Computed values

Q: What does DFT (PBEsol) give for perovskite LaLuO$_3$ (uniaxial [100] strain of +2%, laterally clamped)?
A: The lowest zone-centre optic mode frequency (negative when imaginary) is 70.64 cm^-1, the ε$_∞$ (isotropic average) is 4.762 and the direction-averaged n(0) is 2.182.

Q: What does DFT (PBEsol) give for Ba2SrPbPt2O6 (Cm) (+1.6% biaxial strain in the (010) plane)?
A: The lowest zone-centre optic mode frequency (negative when imaginary) is 31.78 cm^-1.

Task: estimate the r2SCAN meta-GGA result for In2Al3As3P2 (Imm2) (at 4 GPa).
Answer: lowest zone-centre optic mode frequency (negative when imaginary) 52.65 cm^-1, ε$_∞$ (isotropic average) 8.648 and direction-averaged n(0) 2.941

Task: estimate the PET-OMAD-S (machine-learned potential) result for stannite-type Cu$_2$CdSnS$_4$.
Answer: lowest zone-centre optic mode frequency (negative when imaginary) 60.44 cm^-1